Calculated properties

r2SCAN+rVV10 run on RbLaPbF6 in P3 finished: formation energy = -3.57 eV per atom
MACE-MPA-0 (machine-learned potential) run on Pt1 Rh1 Si1 in F-43m finished: shear modulus (Hill average) = 77.45 GPa, Young's modulus (Hill average) = 206.3 GPa, elastic constant C11 = 365.5 GPa, elastic constant C12 = 123.5 GPa, elastic constant C44 = 56.99 GPa, Poisson's ratio (Hill average) = 0.332
HSEsol+SOC run on Ag1 Cs2 Cu3 K2 in Pmm2 finished: calculated band gap = 0.00 eV
optB88-vdW run on L11 PdAg in R-3m finished: resistivity times mean free path, ρλ (in the basal plane) = 8.084 10⁻¹⁶ Ω m², resistivity times mean free path, ρλ (along c) = 13.59 10⁻¹⁶ Ω m²
PBEsol run on Br6 Ge2 K1 Tl1 in R3 finished: elastic constant C13 = 5.43 GPa, elastic constant C33 = 10.58 GPa, elastic constant C44 = 8.52 GPa, Poisson's ratio (Hill average) = 0.242, longitudinal speed of sound in a polycrystal = 1.942 km/s, transverse speed of sound in a polycrystal = 1.132 km/s
DSH run on ordered Sn0.5Si0.5PbO4 in Immm, with the lattice vectors of SnGe2SiO8 finished: calculated band gap = 4.83 eV
HSE06 run on TaNb2C2 in Immm finished: volume = 12.9 Å³ per atom
HSE06 run on C4 Nb3 Ti1 in Pm-3m, with the lattice vectors of Nb3CrC4 finished: lowest optical phonon at the zone centre (negative if imaginary) = 230.1 cm⁻¹
HSE06 run on Au3 In1 Sc4 in R-3m, +2% biaxial strain parallel to (10-10), zero out-of-plane strain finished: density of states within about 0.2 eV of the Fermi level = 0.521 states/eV per atom, energy relative to the unstrained cell = 10.99 meV/atom, mean in-plane stress, positive in tension = 4.123 GPa
PBEsol run on Cu6 Pd1 Pt1 in P4/mmm, with the lattice vectors of PtNiCu6 finished: density of states within about 0.2 eV of the Fermi level = 0.419 states/eV per atom
r²SCAN run on ordered In0.6Ga0.4As in Imm2 finished: lowest optical phonon at the zone centre (negative if imaginary) = 49.85 cm⁻¹, mean lattice thermal conductivity at 300 K = 15.49 W/(m K), mean lattice thermal conductivity at 300 K with a single isotope of each element = 15.55 W/(m K)
PBEsol run on Cs1 Ge1 S2 Te1 in P1 (remark: doubtful) finished: static dielectric constant = 12.1